Computed values

Calculations on Co2PdFe4 [No. 107] (+1.6% (110) biaxial strain) with HSE06 yield a calculated E_gap of 0.00 eV.
Calculations on Ti4SnS10 [No. 12] (+3.6% (001) biaxial strain) with HSE06+D3 yield a calculated E_gap of 0.98 eV.
Measurements on unstrained NbC0.5 (alloy, orthorhombic) find a band gap of 0 eV (a metal, no gap). With TM, we obtain for Nb2C [No. 164] (+1.5% (10-10) biaxial strain) a calculated E_gap of 0.00 eV.
Measurements on Mg3As2 (cubic, Ia-3) find a band gap of 2.6 eV. With PBEsol, we obtain for Mg3As2 [No. 12] a calculated E_gap of 0.96 eV.
Calculations on Ca2MgHgBi4 [No. 119] with PBEsol yield a calculated E_gap of 0.00 eV.
With HSE03, we obtain for a sheet of ZrSiTe (uniaxial Δa/a0 = +3%, with a the shortest lattice vector) a calculated E_gap of 0.00 eV.
Calculations on KLi2LaBi2 [No. 164] with HSE06 yield a calculated E_gap of 0.99 eV.
Calculations on In5GaAlN7 [No. 160] with OFR2 yield a calculated E_gap of 0.60 eV.
With HSE06, we obtain for NbPd2 [Immm] (+2% uniaxial strain along [100]) a calculated E_gap of 0.00 eV.
Calculations on Ba2HfSe4 [No. 139] with HSE06 yield a calculated E_gap of 1.19 eV.
Calculations on Fe3As2O8 [No. 2] (+2% (001) biaxial strain) with HISS yield a calculated E_gap of 3.67 eV.
With PBEsol+SOC, we obtain for ScTiP2 [R-3m] (on the lattice of ScHfP2) a calculated E_gap of 0.00 eV.
With HSE06, we obtain for TiCu6Al [No. 25] a calculated E_gap of 0.00 eV.
Calculations on V4TaC5 [No. 87] with LDA yield a calculated E_gap of 0.00 eV.
Measurements on WSi2 (hexagonal, P6222) find a band gap of 0.4 eV (film, thermal gap from intrinsic region above 800 K, metastable phase, sheet resistivity vs temperature). With WC, we obtain for hexagonal WSi2 [No. 180] (+1.6% [1-100] uniaxial strain) a calculated E_gap of 0.00 eV.
Calculations on La2Cr2CSi2 [No. 139] (under 4 GPa) with PBEsol yield a calculated E_gap of 0.00 eV.